InP [P42/mnm], (100) surface, 10.8 Å film
functional: PET-OMat-S (machine-learned potential)
γ_surf: 0.38 J/m^2
measured: InP (F-43m): surface energy 0.86 J/m² (single crystal, (110) face, indentation bend fracture)

(110)-oriented Sr5Ca surface [P4/mmm, No. 123], 13.1-Å-thick slab
functional: DFT-PBEsol
γ_surf: 0.41 J/m^2

(001)-oriented Ta2Nb2Ru surface [I4/mmm, No. 139], 16.3-Å-thick slab
functional: r²SCAN+SOC
remark: doubtful: it includes the strain energy of another functional's geometry
γ_surf: 3.27 J/m^2

Pt8Ag [I4/mmm], (100) surface, 15.1 Å film
functional: PET-OMAD-S (machine-learned potential)
γ_surf: 1.89 J/m^2